Sc2TeS [P63/mmc], -2.4% biaxial strain in the (0001) plane by DFT-HSE06 → DOS near EF (about ±0.2 eV) 0.206 states/eV per atom, energy difference ΔE with respect to the unstrained lattice 11.70 meV/atom, average in-plane normal stress (+ tensile, − compressive) -3.814 GPa
2H-germanium, +1.2% equibiaxial strain in (11-20) by Tersoff (force field) → energy difference ΔE with respect to the unstrained lattice 3.485 meV/atom, average in-plane normal stress (+ tensile, − compressive) 2.012 GPa
AuGeBi [#156] by DFT-PBEsol → DOS near EF (about ±0.2 eV) 0.450 states/eV per atom, ⟨vF⟩ 10.33 10⁵ m/s
Ga3Ir4Si [#123] by DFT-PBEsol → lowest optical phonon frequency at Γ (imaginary shown as negative) 25.13 cm-1